Calculated properties

crystal  case  functional  remark  I 3d5/2 XPS binding energy referred to the vacuum level of the surface before adsorption and calibrated to a single measured peak [eV]
hydroxylated α-Al2O3(0001), with 15.3 bridging OH per nm²  I atom (bonded to Ti; accepting 2 H bonds from O; one of 4 alike) of intact adsorbed TiI4, coverage 0.73 per nm²  r²SCAN ΔSCF on r²SCAN+rVV10 geometries  its lab check passed, but had no case like this  622.82
dried non-crystalline SiO$_2$ with strained, surface-exposed Si and free OH at an areal density of 1.4 nm⁻²  I atom (in HfI4; bonded to Hf, and to Si of the surface) of reacted HfI4 (inserted into a surface Si-O bond), adsorption density 0.69 nm⁻²  r²SCAN ΔSCF on r²SCAN+rVV10 geometries  its lab check passed, but had no case like this; one small patch, and a learned potential made the glass; the surface is metastable, as it has a lower form; other products may be lower  626.23